amorphous InGaZnO4, Ga atom (bonded to 5 O; to 6 O without the defect; 2.36 Å from the defect) at an O vacancy (charge 0; the missing O was bonded to 2 In and 2 Ga; nearest metals In at 1.6 Å, Ga at 2.0 Å, Ga at 2.4 Å, In at 2.6 Å and Zn at 2.9 Å) by LAK on r2SCAN geometries (remark: such values missed their lab check; a learned potential made the glass) => ⁷¹Ga C_Q 14.2 MHz
SiO2 (P3121), α-quartz structure, in hydrostatic tension by r²SCAN (remark: the structure may change to another form before the highest stress) => separation of the silicon–oxygen neighbours most extended by the load under a mean linear strain of 4% 1.622 Å, separation of the silicon–oxygen neighbours most extended by the load under a mean linear strain of 4.2% 1.625 Å, separation of the silicon–oxygen neighbours most extended by the load under a mean linear strain of 4.5% 1.628 Å, separation of the silicon–oxygen neighbours most extended by the load under a mean linear strain of 5% 1.634 Å, separation of the silicon–oxygen neighbours most extended by the load under a mean linear strain of 6% 1.646 Å, separation of the silicon–oxygen neighbours most extended by the load under a mean linear strain of 8% 1.671 Å
a-HfO2 with an OH site density of 6.7 sites/nm², reaction [C2F3O2]* + HfCl4 → Cl* + [C2F3O2]HfCl3* at a full inhibitor layer of CF3COOH (bound by CF3COOH + OH* → C2O2F3* + H2O; 4.2 per nm²), less one molecule per cell,, 1.19 nm² cell by r2SCAN+rVV10 (remark: not checked against measurements; one patch of a glass that a learned potential made) => reaction energy to the adsorbed products, relative to the separated reactants -0.50 eV